When an O atom (bonded to 2 In and 2 Zn; 2.97 Å from the defect) at an O vacancy holding one H (charge -1; as H on metal; the missing O was bonded to 1 In and 2 Zn; nearest metals Zn at 1.9 Å, Zn at 2.0 Å, In at 2.4 Å, In at 2.7 Å and Zn at 2.8 Å) in amorphous multicomponent oxide with In, Ga and Zn cations in a mole ratio of 5:1:6 is calculated with HSE06 on r2SCAN geometries (remark: such values missed their lab check; a learned potential made the glass; metals trap two of the electrons, and in HSE06 such forms are almost never as stable as charge +1; the sign means little, as η is near 1), the NQCC C_Q for ¹⁷O is 2.90 MHz.
When an O atom (bonded to 2 In, 1 Ga and 1 Zn; 3.60 Å from the defect) at an O vacancy holding one H (charge -1; as H on metal; the missing O was bonded to 2 In and 2 Ga; nearest metals Ga at 1.6 Å, Ga at 1.7 Å, In at 2.5 Å, In at 2.9 Å and In at 3.5 Å) in amorphous multicomponent oxide with In, Ga and Zn cations in a mole ratio of 3:2:1 is calculated with HSE06 on r2SCAN geometries (remark: such values missed their lab check; a learned potential made the glass; metals trap two of the electrons, and in HSE06 such forms are almost never as stable as charge +1; includes a lasting rearrangement of the glass), the NQCC C_Q for ¹⁷O is 2.31 MHz.
When an O atom (bonded to 2 Ga and 2 Zn; 3.58 Å from the defect) at interstitial H (charge +1; as a hydroxyl; nearest metals Zn at 2.4 Å, Ga at 2.4 Å, Zn at 2.6 Å, In at 2.7 Å and Ga at 2.8 Å) in amorphous multicomponent oxide with In, Ga and Zn cations in a mole ratio of 1:1:4 is calculated with HSE06 on r2SCAN geometries (remark: such values missed their lab check; a learned potential made the glass; includes a lasting rearrangement of the glass), the NQCC C_Q for ¹⁷O is 1.94 MHz.
When an O atom (bonded to 3 Ga; 2.75 Å from the defect) at interstitial H (charge -1; as H on metal; nearest metals Ga at 1.5 Å, Ga at 2.2 Å, Ga at 2.6 Å, Ga at 3.2 Å and Ga at 3.3 Å) in indium gallium oxide (amorphous, 1 In per 5 Ga) is calculated with r2SCAN (remark: such values missed their lab check; a learned potential made the glass; usually not the lowest form at this charge), the NQCC C_Q for ¹⁷O is 2.91 MHz and the EFG tensor asymmetry is 0.50.
We ran r2SCAN on an O atom (bonded to 1 In and 2 Ga; 2.99 Å from the defect) at an O vacancy (charge 0; the missing O was bonded to 3 In and 1 Ga; nearest metals Ga at 1.8 Å, In at 2.0 Å, In at 2.0 Å, In at 2.8 Å and In at 3.6 Å) in indium gallium oxide (amorphous, 1 In per 2 Ga) (remark: such values missed their lab check; a learned potential made the glass) and found that its NQCC C_Q for ¹⁷O is 3.99 MHz and its EFG tensor asymmetry is 0.65.
When an O atom (bonded to 1 In and 3 Zn; 3.88 Å from the defect) at interstitial H (charge -1; as a hydroxyl; nearest metals Zn at 2.4 Å, Zn at 2.6 Å, In at 2.7 Å, In at 2.8 Å and In at 2.8 Å) in indium zinc oxide (amorphous, 2 In per 1 Zn) is calculated with HSE06 on r2SCAN geometries (remark: such values missed their lab check; a learned potential made the glass; it may ionize in a larger cell; metals trap two of the electrons, and in HSE06 such forms are almost never as stable as charge +1), the NQCC C_Q for ¹⁷O is 1.27 MHz.
We ran r2SCAN with semicore states on an O atom (bonded to 2 In, 1 Ga and 1 Zn at 1.98 to 2.27 Å) in amorphous In-Ga-Zn oxide (In:Ga:Zn = 2:1:2) (defect-free, quenched sample 7) (remark: such values missed their lab check; a learned potential made the glass) and found that its NQCC C_Q for ¹⁷O is -2.19 MHz.
When an O atom (bonded to 3 In; 3.71 Å from the defect) at an O vacancy holding one H (charge +1; as H on metal; the missing O was bonded to 2 In and 1 Ga; nearest metals Ga at 1.9 Å, In at 1.9 Å, In at 2.5 Å, Ga at 2.9 Å and Zn at 3.0 Å) in amorphous In-Ga-Zn oxide (In:Ga:Zn = 2:3:1) is calculated with r2SCAN (remark: such values missed their lab check; a learned potential made the glass), the NQCC C_Q for ¹⁷O is 6.12 MHz and the EFG tensor asymmetry is 0.25.